DFT results

CV₂(010) surface (space group Pbcn), 8.5 Å film
functional: PBEsol
mean distance to the nearest neighbour: 1.958 Å
distance between the film's outermost nuclei: 6.966 Å
shortest distance between two atoms: 1.917 Å